Task: estimate the DFT-HSE06 result for a neutral In-on-Mg antisite (site 4 of 4) in Sr2Mg5In3 (P-4m2) (30-atom cell).
Answer: density of states within about 0.4 eV of the Fermi level 0.411 states/eV per atom

Q: What does rev-vdW-DF2 give for trigonal RhCu2 (P-3m1, #164)?
A: The density of states within about 0.4 eV of the Fermi level is 0.770 states/eV per atom.